Calculated properties

r2SCAN gives Re₉Al₈Si₁₀ in P4/nmm, no. 129 a formation energy of -0.49 eV/atom.

r2SCAN+U predicts that Ba7Cu4Ir4SbO24 in P1 has a volume of 13.4 Å³/atom.

r2SCAN gives La₂LuZr₄S₁₀ in Cm, no. 8 a density of 5.18 g/cm³, an energy above competing phases of 30 meV/atom, a cohesive energy of 5.90 eV/atom and a states at Fermi level of 0.31 per eV per atom.

r2SCAN gives Ru₇RhGe₁₂ in P2₁2₁2, no. 18 a shear modulus of 87 GPa and a Young's modulus of 225 GPa.

r2SCAN predicts that Ni₂Pb₃Bi₄ in Pmn2₁, no. 31 has a net magnetic moment of 0.00 μB/atom.

r2SCAN predicts that Na₂Si₂O₅ in Pbam, no. 55 has a net magnetic moment of 0.00 μB/atom.

HSE06 predicts that Pb₃Ir₂Te₃ in R-3, no. 148 has a computed least direct gap of 0.52 eV and a computed band gap with spin-orbit coupling of 0.56 eV.

r2SCAN+rVV10 gives In32GeBi30Te in Cm a density of 8.67 g/cm³, an energy above competing phases of 26 meV/atom, a cohesive energy of 2.64 eV/atom and a states at Fermi level of 0.24 per eV per atom.

r2SCAN gives LaScSi₂B₂O₁₀ in Pc, no. 7 a density of 4.12 g/cm³, an energy above competing phases of 56 meV/atom and a cohesive energy of 6.79 eV/atom.

r2SCAN predicts that a (10-12) slab of AlNbO₃ in P-62m, no. 189 has a surface energy of 2.09 J/m2.

r2SCAN predicts that BaPbSe2 in Fd-3m has a net magnetic moment of 0.00 μB/atom.

r2SCAN predicts that Hf₂GeSb in Cmcm, no. 63 has a volume of 20.8 Å³/atom.

r2SCAN gives Y₁₆AlSi₁₁ in P-4, no. 81 a volume of 24.5 Å³/atom.

r2SCAN+rVV10 predicts that a (31-1) slab of Bi₂O₅ in C2/c, no. 15 has a surface energy of 0.61 J/m2.

r2SCAN+rVV10 gives KGd₂ONI₂ in Cmme, no. 67 a density of 5.83 g/cm³ and a cohesive energy of 5.06 eV/atom.

r2SCAN predicts that Y₂AuGaO₅ in P31m, no. 157 has a density of 6.87 g/cm³, an energy above competing phases of 47 meV/atom and a cohesive energy of 5.91 eV/atom.

r2SCAN gives Li₄RhH₄F in I4/m, no. 87 a density of 2.49 g/cm³ and a cohesive energy of 3.04 eV/atom.

HSE06 predicts that ordered GaSe₀.₂₅S₀.₇₅ in P6₃/mmc, no. 194 has a formation energy of -0.74 eV/atom.

HSE06 gives LaCu₇In₆O₁₄ in R-3, no. 148 a net magnetic moment of 0.00 μB/atom.

r2SCAN predicts that Li2CaMgAl2N4 in P21 has a bulk modulus of 110 GPa.

r2SCAN+rVV10 predicts that insoluble anhydrite (CaSO₄) has a formation energy of -2.45 eV/atom. Experiment gives it a formation enthalpy of -342.4 kcal/mol (anhydrite, 298 K).

r2SCANh predicts that Sc₂TeSe₂ in Immm, no. 71 has a formation energy of -1.82 eV/atom.

r2SCAN, harmonic predicts that ordered Sr₀.₅Ca₀.₅TiO₃ in R3, no. 146 has a lowest optical phonon at Γ (negative if imaginary) by r2SCAN of 71 cm⁻¹, a highest phonon at Γ without the LO shift by r2SCAN of 832 cm⁻¹, a lowest phonon among the waves that double the cell (negative if imaginary) by r2SCAN of 80 cm⁻¹, a most imaginary phonon (negative, or 0 if there is none) by r2SCAN of 0 cm⁻¹, a top of the phonon spectrum by r2SCAN of 833 cm⁻¹ and a mean phonon frequency by r2SCAN of 338 cm⁻¹.

r2SCAN+rVV10 predicts that Cs₆Mg₅RuBr₁₈ in P-31m, no. 162 has a computed band gap of 2.04 eV.

r2SCAN gives a (010) slab of Li₅TiN₃ in Imm2, no. 44 a surface energy of 0.82 J/m2.

r2SCANh predicts that Ag₁₅Pd₂Ir₁₅S₃₂ in R-3m, no. 166 has a net magnetic moment of 0.00 μB/atom.

r2SCAN+rVV10 predicts that RbY2Te3 in P63/mmc has a shear modulus of 21 GPa and a Young's modulus of 54 GPa.

r2SCAN predicts that LiHf₂ZrSe₆ in P-31m, no. 162 has a volume of 24.0 Å³/atom.

r2SCANh gives CaPdO₂ in I4₁/amd, no. 141 a computed band gap of 1.61 eV.

r2SCAN+rVV10 predicts that VCoGa₂ in Fm-3m, no. 225 has a net magnetic moment of 0.69 μB/atom.

HSE06 gives InAlP2 in Pmc21 a complexity factor of the holes in HSE06 of 1.2, a hole mass in HSE06, in the lightest direction of 0.31 mₑ, a hole mass in HSE06, in the heaviest direction of 1.16 mₑ, a least vertical distance from the holes' band to the next, near its edge, in HSE06 of 0.06 eV, an assured complexity factor of the holes in HSE06 of 1.2 and an assured density-of-states mass of the holes in HSE06 of 0.67 mₑ.

r2SCAN predicts that CaLuHfN₃ in P3₁12, no. 151 has a computed band gap of 0.78 eV.